r²SCAN run on Mg7In in P-6m2 (remark: metallic, and in good metals electrons carry most of the heat) finished: electronic thermal conductivity by Wiedemann Franz at 300 K = 86 W/(m K), bulk over shear modulus = 1.99, longitudinal sound speed = 5.16 km/s, transverse sound speed = 2.83 km/s, mean sound speed = 3.16 km/s, Debye temperature = 333 K, minimum lattice thermal conductivity = 0.76 W/(m K)